Calculated properties

[r2SCAN+rVV10] uncovered (110) face of tungsten, surface W atom (bonded to 10 W, and to C of the adsorbate; level with the adsorbate-free surface's top heavy atom; one of 2 alike) beside the adsorbed product of the step Ru(dmbd)(CO)3 → Ru(dmbd)(CO)2* + CO* (dmbd = 2,3-dimethylbutadiene), coverage 0.88 per nm² (remark: the product may have lower forms): W-W bond length (min) = 2.65 Å, longest W–W bond = 3.30 Å, distance from surface W to the bonded C atom of the adsorbate = 2.09 Å